Relaxed structures from a DFT study of a Si vacancy near the interface of SiO2 on the polar faces of 4H-SiC (model 4)

They can include metastable forms and reference structures, such as a clean host or a free molecule. Learned potentials proposed many of the starting structures, and made any amorphous part.

A periodic cell (C92H8O62Si117, charge +2), relaxed in HSE06:
279
Lattice="11.0972 0 0 -0.4268 11.089 0 -0.2095 -0.4619 25.8273" pbc="T T T"
C 9.709 1.156 0.736
C 0.732 3.347 0.743
C 8.866 4.136 0.651
C 5.099 7.735 0.73
C 10.479 9.323 0.727
C 7.21 9.973 0.663
C 4.176 10.745 0.692
C 1.532 0.199 0.844
C 6.69 1.9 0.754
C 3.695 2.551 0.847
C 5.897 4.689 0.771
C 2.93 5.527 0.78
C -0.007 6.343 0.763
C 8.109 7.084 0.785
O 2.341 8.288 0.878
Si 6.337 0.15 1.342
Si 8.431 2.405 1.343
Si 4.637 6.007 1.323
Si 1.717 6.797 1.348
Si 3.808 8.941 1.31
Si 8.915 10.517 1.316
Si 3.288 0.821 1.442
Si 0.283 1.652 1.405
Si 2.446 3.832 1.389
Si 10.575 4.614 1.361
Si 7.619 5.333 1.355
Si 9.829 7.575 1.385
Si 6.786 8.251 1.356
Si 5.397 3.056 1.544
C 0.466 10.07 1.496
C 0.681 9.852 2.977
C 6.328 0.146 3.223
C 8.444 2.377 3.231
C 10.572 4.596 3.24
C 7.594 5.319 3.24
C 4.633 6.042 3.224
C 1.629 6.809 3.22
C 9.745 7.544 3.249
C 6.753 8.284 3.234
C 3.772 9.032 3.189
C 8.87 10.5 3.198
C 3.334 0.875 3.287
C 0.324 1.649 3.257
C 2.462 3.84 3.268
C 5.448 3.082 3.359
Si 2.048 8.542 3.773
Si 10.137 9.266 3.838
Si 1.613 0.417 3.858
Si 9.717 1.138 3.878
Si 6.754 1.861 3.91
Si 3.735 2.607 3.933
Si 0.753 3.371 3.892
Si 8.874 4.096 3.885
Si 5.899 4.829 3.906
Si 2.916 5.57 3.87
Si -0.075 6.313 3.876
Si 8.028 7.044 3.873
Si 5.047 7.777 3.857
Si 7.171 10 3.868
Si 4.2 10.734 3.882
C 1.616 0.382 5.729
C 2.911 5.568 5.739
C -0.077 6.306 5.744
C 8.03 7.043 5.747
C 5.042 7.787 5.732
C 2.035 8.554 5.671
C 10.174 9.276 5.713
C 7.18 10.004 5.744
C 9.726 1.129 5.751
C 6.757 1.859 5.777
C 3.752 2.599 5.785
C 0.761 3.349 5.757
C 8.881 4.083 5.758
C 5.902 4.825 5.769
C 4.2 10.735 5.75
Si 11.011 -0.096 6.384
Si 8.032 0.63 6.414
Si 5.048 1.367 6.411
Si 2.041 2.118 6.393
Si 10.157 2.852 6.407
Si 7.182 3.59 6.414
Si 4.192 4.333 6.393
Si 1.202 5.072 6.382
Si 9.31 5.807 6.389
Si 6.318 6.552 6.393
Si 3.33 7.301 6.352
Si 0.348 8.036 6.364
Si 8.459 8.77 6.375
Si 5.476 9.505 6.397
Si 2.485 10.253 6.372
C 3.337 7.29 8.24
C 11.022 -0.098 8.264
C 8.037 0.626 8.296
C 5.056 1.359 8.293
C 2.053 2.117 8.267
C 10.165 2.841 8.296
C 7.19 3.583 8.299
C 4.2 4.32 8.26
C 1.207 5.062 8.252
C 9.312 5.799 8.268
C 6.314 6.545 8.271
C 0.354 8.03 8.251
C 8.463 8.766 8.259
C 5.483 9.502 8.287
C 2.493 10.245 8.256
Si 1.64 0.395 8.885
Si 9.738 1.113 8.938
Si 6.762 1.858 8.939
Si 3.77 2.597 8.89
Si 0.776 3.35 8.915
Si 8.9 4.079 8.936
Si 5.899 4.812 8.907
Si 2.919 5.549 8.87
Si -0.071 6.29 8.877
Si 8.024 7.033 8.882
Si 5.039 7.78 8.908
Si 2.067 8.518 8.882
Si 10.168 9.268 8.884
Si 7.193 9.993 8.93
Si 4.197 10.723 8.93
C 1.653 0.403 10.748
C 2.929 5.526 10.731
C -0.061 6.282 10.745
C 8.024 7.024 10.745
C 9.738 1.103 10.834
C 6.77 1.855 10.827
C 3.781 2.586 10.754
C 0.782 3.352 10.803
C 8.912 4.077 10.832
C 5.899 4.798 10.784
C 5.042 7.774 10.799
C 2.073 8.505 10.754
C 10.175 9.266 10.754
C 7.199 9.989 10.825
C 4.202 10.713 10.83
Si 1.659 6.758 11.345
Si 9.75 7.523 11.314
Si 0.802 9.763 11.343
Si 3.36 0.889 11.425
Si 0.359 1.616 11.403
Si 5.46 3.068 11.435
Si 2.514 3.797 11.406
Si 7.603 5.299 11.411
Si 4.613 6.036 11.389
Si 6.764 8.258 11.421
Si 6.343 0.13 11.469
Si 8.475 2.356 11.485
Si 10.62 4.594 11.492
Si 3.75 8.985 11.477
Si 8.907 10.454 11.505
C 9.749 7.514 13.128
C 1.702 6.694 13.186
C 0.849 9.805 13.18
C 3.405 1.04 13.342
C 0.349 1.614 13.257
C 5.304 3.012 13.349
C 2.636 3.661 13.306
C 7.569 5.278 13.292
C 4.596 6.03 13.259
C 6.778 8.243 13.31
C 6.351 0.127 13.365
C 8.464 2.365 13.405
C 10.656 4.614 13.491
C 3.732 8.98 13.451
C 8.924 10.416 13.514
C 3.776 2.578 13.763
Si 8.104 7.016 13.82
Si 1.67 0.423 13.851
Si 5.814 4.774 13.88
Si 2.931 5.452 13.875
Si 0.003 6.486 13.918
Si 5.086 7.707 13.923
Si 1.9 8.429 13.912
Si 10.352 9.108 13.918
Si 9.779 1.107 13.984
Si 6.731 1.866 13.999
Si 0.861 3.281 13.96
Si 8.87 4.12 14.014
Si 7.146 9.941 14.032
Si 4.194 10.76 13.967
H 3.759 2.593 14.855
C 0.382 8.018 15.129
O 8.46 6.969 15.429
O 1.497 0.431 15.497
O 5.652 4.88 15.508
O 2.803 5.387 15.512
O 5.364 7.483 15.535
O 10.051 1.19 15.617
O 6.922 1.924 15.633
O 0.877 2.995 15.604
O 8.631 4.355 15.642
O 4.284 10.676 15.612
O 6.8 9.866 15.66
Si 0.462 1.509 16.159
H 0.38 8.07 16.211
Si 8.465 5.741 16.493
Si 5.603 6.183 16.488
Si 5.498 10.212 16.586
Si 2.899 5.421 17.122
Si 6.753 1.841 17.232
O 7.039 6.009 17.276
O 9.763 5.728 17.458
O 4.299 6.21 17.46
O 6.305 0.339 17.577
O 5.554 2.848 17.612
O 1.436 5.988 17.568
O 4.964 9.154 17.714
O 0.551 1.376 17.752
O 3.214 4.049 17.941
O 8.041 2.05 18.219
Si -0.02 6.157 18.274
O -0.282 7.724 18.608
Si 4.481 3.362 18.685
Si 0.262 0.809 19.226
O 10.526 10.313 19.219
Si 4.718 9.504 19.277
O 3.813 2.178 19.52
O 3.66 10.719 19.49
O 0.039 5.243 19.647
Si 0.048 8.891 19.667
O 10.141 1.721 19.829
Si 8.519 1.929 19.771
O 5.365 4.184 19.794
O 1.652 8.971 19.81
O 6.128 9.75 19.996
O 1.651 0.847 20.081
O 4.119 8.239 20.095
Si 3.265 0.834 20.156
O 2.286 6.407 20.245
O 7.88 3.267 20.49
Si 2.633 7.952 20.587
O 7.952 0.687 20.659
Si 1.122 5.429 20.811
Si 6.419 3.808 20.962
O -0.415 8.368 21.143
Si 7.171 10.27 21.074
O 8.435 9.291 21.174
O 1.861 4.116 21.442
O 3.694 0.894 21.757
O 8.575 6.719 21.791
O 5.787 2.581 21.861
O 6.517 5.123 21.907
Si 9.296 8.163 21.921
O 0.529 6.155 22.156
O 2.382 8.127 22.198
Si 4.5 1.99 22.578
O 6.596 10.115 22.593
Si 7.451 6.099 22.774
Si 2.435 4.278 22.958
Si 1.619 6.982 23.049
O 3.629 3.21 23.154
O 2.778 5.838 23.346
O 6.615 7.421 23.392
O 9.442 8.27 23.569
Si 6.296 9.005 23.72
O 8.144 5.133 23.928
O 5.122 1.18 24.035
O 4.693 9.328 23.967
O -0.019 10.075 24.046
O 7.588 2.469 24.09
O 10.043 3.191 24.111
O 1.351 3.966 24.091
O 2.9 -0.266 24.215
O 0.957 1.428 24.26
O 0.797 7.605 24.309
Si 8.585 3.693 24.591
Si -0.457 8.636 24.601
Si 0.402 2.864 24.732
Si 3.96 10.546 24.7
Si 1.397 -0.016 24.782
Si 6.249 2.18 24.937
O 7.071 9.525 25.054
O 5.662 3.723 25.207
H 9.5 0.707 25.466
H 2.704 5.078 25.518
H -0.242 5.854 25.497
H 7.887 6.615 25.522
H 4.877 7.24 25.462
H 3.529 2.163 25.584

A periodic cell (C92H8O62Si117, charge +1, net moment 1 μB), relaxed in HSE06:
279
Lattice="11.0972 0 0 -0.4268 11.089 0 -0.2095 -0.4619 25.8273" pbc="T T T"
C 9.708 1.157 0.737
C 0.726 3.356 0.747
C 8.866 4.137 0.654
C 5.105 7.731 0.738
C 10.408 9.331 0.716
C 7.198 9.982 0.678
C 4.17 10.737 0.7
C 1.525 0.256 0.847
C 6.688 1.9 0.755
C 5.9 4.69 0.78
C 2.933 5.52 0.787
C -0.007 6.342 0.772
C 8.106 7.08 0.79
C 3.698 2.551 0.851
O 2.359 8.265 0.874
Si 6.333 0.145 1.338
Si 8.437 2.397 1.341
Si 4.638 6.005 1.328
Si 3.808 8.932 1.319
Si 8.94 10.495 1.29
Si 3.268 0.818 1.433
Si 0.301 1.634 1.394
Si 2.442 3.826 1.389
Si 10.58 4.618 1.362
Si 7.62 5.334 1.358
Si 1.718 6.792 1.355
Si 9.832 7.59 1.373
Si 6.79 8.256 1.36
Si 5.396 3.054 1.544
C 0.442 10.091 1.513
C 0.702 9.826 3.029
C 6.327 0.144 3.224
C 8.443 2.377 3.233
C 10.573 4.595 3.245
C 7.597 5.319 3.246
C 4.635 6.038 3.23
C 1.637 6.8 3.226
C 9.752 7.552 3.249
C 6.757 8.281 3.24
C 3.781 9.022 3.196
C 8.873 10.496 3.194
C 3.327 0.866 3.287
C 0.324 1.645 3.26
C 2.463 3.833 3.271
C 5.447 3.079 3.362
Si 2.034 8.556 3.761
Si 10.154 9.283 3.84
Si 1.596 0.397 3.86
Si 9.72 1.131 3.865
Si 6.755 1.857 3.905
Si 3.73 2.595 3.927
Si 0.751 3.361 3.887
Si 8.877 4.093 3.881
Si 5.901 4.826 3.904
Si 2.914 5.566 3.867
Si -0.072 6.317 3.869
Si 8.039 7.048 3.869
Si 5.05 7.776 3.855
Si 7.181 10.001 3.86
Si 4.197 10.729 3.874
C 1.617 0.383 5.741
C 2.913 5.564 5.743
C -0.076 6.305 5.746
C 8.033 7.041 5.75
C 5.045 7.783 5.737
C 2.041 8.546 5.68
C 10.17 9.273 5.727
C 7.181 10.002 5.745
C 9.727 1.127 5.75
C 6.757 1.856 5.778
C 3.752 2.595 5.786
C 0.762 3.346 5.759
C 8.882 4.081 5.76
C 5.904 4.822 5.772
C 4.2 10.732 5.751
Si 3.329 7.3 6.349
Si 11.012 -0.099 6.383
Si 8.034 0.627 6.409
Si 5.047 1.363 6.406
Si 2.041 2.114 6.391
Si 10.158 2.848 6.402
Si 7.183 3.586 6.409
Si 4.192 4.329 6.388
Si 1.203 5.07 6.377
Si 9.313 5.806 6.385
Si 6.32 6.55 6.388
Si 0.351 8.037 6.36
Si 8.461 8.769 6.374
Si 5.477 9.502 6.391
Si 2.483 10.247 6.368
C 3.339 7.286 8.244
C 11.022 -0.099 8.269
C 8.037 0.624 8.298
C 5.056 1.357 8.294
C 2.054 2.116 8.271
C 10.166 2.839 8.298
C 7.191 3.58 8.3
C 4.201 4.317 8.261
C 1.208 5.061 8.254
C 9.313 5.798 8.27
C 6.316 6.542 8.272
C 0.354 8.028 8.255
C 8.462 8.763 8.264
C 5.483 9.5 8.288
C 2.494 10.243 8.26
Si 1.641 0.393 8.882
Si 9.738 1.112 8.934
Si 6.762 1.856 8.934
Si 3.771 2.595 8.887
Si 0.777 3.349 8.911
Si 8.901 4.077 8.931
Si 5.9 4.81 8.903
Si 2.92 5.547 8.866
Si -0.07 6.289 8.874
Si 8.025 7.031 8.88
Si 5.04 7.778 8.904
Si 2.068 8.515 8.879
Si 10.168 9.266 8.881
Si 7.193 9.991 8.927
Si 4.197 10.721 8.926
C 1.654 0.401 10.75
C 2.929 5.524 10.732
C -0.06 6.28 10.745
C 8.024 7.022 10.746
C 9.738 1.102 10.836
C 6.77 1.854 10.828
C 3.782 2.584 10.755
C 0.782 3.351 10.804
C 8.913 4.075 10.833
C 5.9 4.796 10.785
C 5.043 7.773 10.8
C 2.074 8.503 10.755
C 10.176 9.265 10.756
C 7.199 9.988 10.827
C 4.203 10.712 10.832
Si 1.66 6.757 11.342
Si 9.751 7.521 11.313
Si 0.802 9.762 11.342
Si 3.36 0.887 11.423
Si 0.359 1.615 11.401
Si 5.46 3.067 11.433
Si 2.515 3.796 11.403
Si 7.603 5.298 11.408
Si 4.614 6.035 11.386
Si 6.765 8.258 11.419
Si 6.343 0.128 11.468
Si 8.476 2.355 11.482
Si 10.62 4.593 11.488
Si 3.751 8.984 11.474
Si 8.907 10.453 11.503
C 9.749 7.513 13.128
C 1.703 6.694 13.185
C 0.849 9.805 13.181
C 3.405 1.039 13.342
C 0.349 1.614 13.257
C 5.304 3.012 13.349
C 2.637 3.661 13.306
C 7.57 5.278 13.292
C 4.597 6.03 13.258
C 6.778 8.243 13.311
C 6.351 0.126 13.366
C 8.464 2.364 13.405
C 10.656 4.613 13.492
C 3.733 8.98 13.451
C 8.924 10.415 13.517
Si 1.67 0.422 13.85
C 3.776 2.577 13.764
Si 8.104 7.016 13.818
Si 5.814 4.774 13.878
Si 2.932 5.452 13.872
Si 0.003 6.485 13.916
Si 5.086 7.707 13.921
Si 1.901 8.428 13.91
Si 10.353 9.107 13.917
Si 9.78 1.107 13.983
Si 6.731 1.866 13.997
Si 0.861 3.281 13.958
Si 8.871 4.12 14.013
Si 7.145 9.941 14.033
Si 4.194 10.759 13.965
H 3.759 2.593 14.855
C 0.383 8.017 15.129
O 8.458 6.97 15.429
O 1.498 0.432 15.497
O 5.653 4.881 15.507
O 2.805 5.39 15.51
O 5.364 7.484 15.534
O 10.051 1.191 15.617
O 6.923 1.924 15.633
O 0.878 2.997 15.603
O 8.632 4.355 15.642
O 4.28 10.676 15.611
O 6.796 9.866 15.663
Si 0.463 1.511 16.158
H 0.381 8.069 16.211
Si 8.466 5.743 16.492
Si 5.604 6.184 16.486
Si 5.493 10.212 16.588
Si 2.899 5.426 17.12
Si 6.753 1.842 17.231
O 7.039 6.01 17.275
O 9.764 5.732 17.456
O 4.3 6.214 17.459
O 6.299 0.342 17.576
O 5.556 2.853 17.607
O 1.435 5.991 17.563
O 4.956 9.158 17.718
O 0.553 1.384 17.751
O 3.216 4.053 17.935
O 8.041 2.046 18.217
Si -0.019 6.162 18.274
O -0.282 7.731 18.6
Si 4.484 3.367 18.683
Si 0.263 0.815 19.226
O 10.529 10.319 19.208
Si 4.712 9.51 19.284
O 3.81 2.181 19.506
O 3.655 10.726 19.494
O 0.038 5.248 19.643
Si 0.046 8.896 19.663
O 10.139 1.723 19.825
Si 8.516 1.929 19.772
O 5.368 4.193 19.785
O 1.65 8.976 19.802
O 6.124 9.758 19.994
O 1.65 0.855 20.08
O 4.112 8.245 20.1
Si 3.266 0.846 20.165
O 2.279 6.415 20.239
O 7.879 3.271 20.479
Si 2.625 7.958 20.593
O 7.949 0.688 20.659
Si 1.118 5.437 20.815
Si 6.419 3.815 20.96
O -0.419 8.377 21.134
Si 7.168 10.269 21.079
O 8.433 9.292 21.157
O 1.855 4.125 21.44
O 3.695 0.914 21.757
O 5.785 2.587 21.845
O 8.579 6.726 21.786
O 6.525 5.131 21.897
Si 9.296 8.173 21.925
O 0.517 6.166 22.15
O 2.365 8.132 22.197
Si 4.508 2.002 22.592
O 6.595 10.108 22.592
Si 7.46 6.101 22.776
Si 2.428 4.287 22.962
O 3.636 3.233 23.142
Si 1.599 6.992 23.059
O 2.764 5.849 23.34
O 6.617 7.419 23.385
O 9.437 8.291 23.561
Si 6.296 9.001 23.73
O 8.152 5.132 23.921
O 5.128 1.206 24.026
O 4.688 9.315 23.958
O 7.587 2.478 24.088
O 10.045 3.189 24.111
O 1.344 3.971 24.087
O -0.015 10.075 24.076
O 2.9 -0.274 24.196
O 0.974 1.437 24.25
O 0.776 7.607 24.311
Si 8.59 3.693 24.598
Si -0.482 8.642 24.637
Si 0.405 2.861 24.742
Si 3.937 10.505 24.715
Si 1.403 -0.007 24.807
Si 6.249 2.185 24.942
O 7.062 9.519 25.059
O 5.668 3.731 25.213
H 9.503 0.715 25.467
H 2.708 5.076 25.525
H -0.238 5.854 25.506
H 7.88 6.614 25.527
H 4.881 7.234 25.47
H 3.532 2.161 25.588

A periodic cell (C92H8O62Si117, charge +1, net moment 1 μB), relaxed in HSE06:
279
Lattice="11.0972 0 0 -0.4268 11.089 0 -0.2095 -0.4619 25.8273" pbc="T T T"
C 9.711 1.149 0.734
C 6.689 1.898 0.72
C 0.742 3.345 0.75
C 8.883 4.135 0.651
C 10.402 9.324 0.724
C 7.194 9.969 0.669
C 4.151 10.673 0.741
C 3.712 2.527 0.849
C 5.92 4.688 0.795
C 2.949 5.502 0.799
C 0.004 6.334 0.773
C 8.114 7.071 0.792
C 5.11 7.708 0.764
C 1.524 0.244 0.851
O 2.369 8.243 0.892
Si 6.339 0.142 1.315
Si 8.435 2.391 1.326
Si 8.936 10.488 1.289
Si 3.262 0.804 1.44
Si 0.301 1.627 1.395
Si 2.458 3.806 1.393
Si 10.592 4.606 1.362
Si 7.635 5.325 1.367
Si 4.651 5.983 1.35
Si 1.725 6.767 1.366
Si 9.838 7.579 1.375
Si 6.796 8.242 1.366
Si 3.812 8.879 1.381
Si 5.411 3.039 1.534
C 0.443 10.078 1.516
C 0.704 9.813 3.032
C 6.326 0.133 3.21
C 8.445 2.367 3.225
C 10.58 4.583 3.246
C 4.641 6.023 3.247
C 1.641 6.783 3.235
C 6.761 8.269 3.245
C 3.783 8.999 3.233
C 8.872 10.486 3.193
C 3.329 0.85 3.291
C 0.326 1.634 3.261
C 2.47 3.818 3.275
C 7.606 5.309 3.253
C 9.756 7.54 3.251
C 5.452 3.066 3.357
Si 2.03 8.538 3.777
Si 10.154 9.272 3.841
Si 1.597 0.385 3.863
Si 9.72 1.122 3.863
Si 6.758 1.846 3.9
Si 3.738 2.582 3.928
Si 0.757 3.349 3.889
Si 8.882 4.08 3.881
Si 5.909 4.81 3.909
Si 2.919 5.55 3.877
Si -0.07 6.304 3.874
Si 8.045 7.037 3.874
Si 5.059 7.757 3.875
Si 7.181 9.991 3.858
Si 4.201 10.718 3.881
C 1.619 0.373 5.743
C 9.728 1.118 5.749
C 2.915 5.553 5.75
C -0.075 6.295 5.75
C 5.049 7.771 5.75
C 2.039 8.535 5.689
C 10.17 9.264 5.728
C 7.181 9.993 5.745
C 6.76 1.845 5.775
C 3.756 2.585 5.788
C 0.764 3.336 5.761
C 8.885 4.07 5.761
C 5.908 4.81 5.776
C 8.035 7.032 5.754
C 4.203 10.723 5.755
Si 11.012 -0.108 6.384
Si 8.035 0.618 6.409
Si 5.051 1.354 6.408
Si 2.044 2.105 6.393
Si 10.16 2.838 6.404
Si 7.186 3.575 6.411
Si 4.195 4.318 6.392
Si 1.204 5.06 6.381
Si 9.314 5.796 6.388
Si 6.324 6.538 6.395
Si 3.33 7.289 6.356
Si 0.349 8.027 6.366
Si 8.461 8.761 6.376
Si 5.48 9.493 6.397
Si 2.485 10.238 6.372
C 3.338 7.279 8.248
C 11.021 -0.106 8.27
C 8.037 0.617 8.298
C 5.057 1.35 8.296
C 2.055 2.11 8.272
C 10.167 2.831 8.299
C 7.192 3.572 8.302
C 4.202 4.31 8.264
C 1.208 5.054 8.257
C 9.313 5.79 8.272
C 6.317 6.534 8.277
C 0.353 8.021 8.259
C 8.461 8.757 8.265
C 5.483 9.493 8.292
C 2.494 10.237 8.262
Si 1.641 0.387 8.884
Si 9.738 1.105 8.937
Si 6.763 1.849 8.937
Si 3.771 2.588 8.889
Si 0.777 3.342 8.914
Si 8.901 4.069 8.934
Si 5.901 4.802 8.906
Si 2.92 5.54 8.868
Si -0.071 6.282 8.876
Si 8.025 7.024 8.883
Si 5.04 7.771 8.907
Si 2.067 8.509 8.881
Si 10.167 9.26 8.884
Si 7.193 9.985 8.93
Si 4.197 10.715 8.929
C 2.928 5.52 10.733
C -0.062 6.276 10.746
C 8.023 7.018 10.748
C 1.652 0.397 10.751
C 9.736 1.097 10.838
C 6.769 1.849 10.83
C 3.781 2.58 10.757
C 0.781 3.346 10.806
C 8.911 4.071 10.834
C 5.899 4.791 10.787
C 5.042 7.768 10.801
C 2.071 8.5 10.756
C 10.174 9.261 10.759
C 7.197 9.984 10.829
C 4.201 10.708 10.833
Si 1.657 6.753 11.342
Si 9.749 7.517 11.315
Si 0.8 9.759 11.344
Si 3.358 0.884 11.424
Si 0.358 1.611 11.402
Si 5.459 3.063 11.436
Si 2.514 3.792 11.405
Si 7.601 5.293 11.41
Si 4.612 6.031 11.387
Si 6.763 8.254 11.421
Si 6.341 0.124 11.47
Si 8.475 2.351 11.484
Si 10.618 4.589 11.489
Si 3.749 8.98 11.474
Si 8.905 10.45 11.507
C 9.746 7.511 13.13
C 1.698 6.694 13.182
C 0.846 9.805 13.183
C 3.401 1.038 13.342
C 0.346 1.612 13.258
C 2.635 3.661 13.306
C 7.566 5.276 13.294
C 4.594 6.029 13.258
C 6.774 8.242 13.311
C 6.347 0.123 13.367
C 8.462 2.362 13.406
C 5.302 3.01 13.352
C 3.729 8.978 13.449
C 10.652 4.612 13.491
C 8.92 10.413 13.523
C 3.773 2.576 13.765
Si 8.1 7.015 13.817
Si 1.667 0.422 13.853
Si 5.81 4.773 13.881
Si 2.927 5.454 13.87
Si 0 6.483 13.917
Si 5.082 7.706 13.92
Si 1.897 8.426 13.91
Si 10.349 9.105 13.92
Si 9.777 1.107 13.987
Si 6.729 1.862 13.997
Si 0.859 3.282 13.955
Si 8.867 4.119 14.015
Si 7.138 9.938 14.038
Si 4.189 10.758 13.963
H 3.755 2.59 14.856
C 0.381 8.014 15.129
O 8.45 6.975 15.428
O 1.495 0.438 15.5
O 5.643 4.887 15.509
O 2.79 5.409 15.505
O 5.357 7.49 15.534
O 10.051 1.197 15.619
O 6.928 1.913 15.63
O 0.877 3.005 15.599
O 8.626 4.359 15.643
O 4.265 10.674 15.608
O 6.779 9.862 15.666
Si 0.463 1.522 16.159
H 0.381 8.068 16.211
Si 8.456 5.748 16.491
Si 5.594 6.191 16.488
Si 5.473 10.21 16.59
Si 2.888 5.44 17.114
Si 6.749 1.834 17.228
O 7.03 6.016 17.274
O 9.756 5.745 17.452
O 4.287 6.232 17.455
O 6.281 0.34 17.573
O 5.555 2.85 17.59
O 1.426 6 17.569
O 4.92 9.173 17.729
O 0.556 1.417 17.75
O 3.216 4.061 17.905
O 8.041 2.018 18.21
Si -0.032 6.187 18.27
O -0.292 7.76 18.577
Si 4.489 3.392 18.659
Si 0.268 0.84 19.223
O 10.525 10.348 19.182
Si 4.706 9.544 19.296
O 4.098 -0.319 19.546
O 3.809 2.225 19.503
Si 0.042 8.928 19.636
O 5.392 4.256 19.717
O 0.006 5.296 19.653
O 10.136 1.73 19.827
Si 8.514 1.935 19.769
O 1.646 9.009 19.769
O 6.141 9.772 19.974
O 1.652 0.881 20.078
O 4.105 8.28 20.118
Si 3.268 0.901 20.191
O 2.251 6.458 20.253
O 7.908 3.312 20.423
Si 2.609 8.002 20.587
O 7.934 0.715 20.687
Si 1.079 5.491 20.828
Si 6.442 3.856 20.889
O -0.426 8.423 21.11
Si 7.141 10.293 21.095
O 8.423 9.341 21.21
O 1.804 4.179 21.454
O 5.8 2.615 21.717
O 8.603 6.746 21.749
O 3.666 1.016 21.781
O 6.563 5.144 21.863
Si 9.3 8.197 21.916
O 0.48 6.23 22.162
O 2.331 8.199 22.186
Si 4.548 2.105 22.562
O 6.505 10.079 22.586
Si 7.509 6.091 22.748
Si 2.44 4.355 22.948
O 3.714 3.395 23.052
Si 1.574 7.057 23.053
O 2.735 5.924 23.338
O 6.658 7.388 23.379
O 9.435 8.283 23.556
Si 6.298 8.951 23.721
O 5.166 1.402 23.949
O 8.221 5.136 23.892
O 4.66 9.124 23.976
O 7.626 2.508 24.08
O 10.098 3.179 24.116
O 1.404 3.98 24.105
O -0.114 10.136 24.105
O 2.433 10.642 24.19
O 1.086 1.452 24.258
O 0.784 7.687 24.32
Si 8.637 3.697 24.589
Si -0.512 8.669 24.644
Si 0.461 2.864 24.742
Si 1.387 -0.019 24.815
Si 3.8 10.162 24.794
Si 6.255 2.23 24.896
O 7.04 9.502 25.048
O 5.707 3.78 25.225
H 9.508 0.706 25.464
H 2.729 5.059 25.538
H -0.224 5.849 25.506
H 7.884 6.598 25.529
H 4.866 7.21 25.497
H 3.557 2.117 25.585
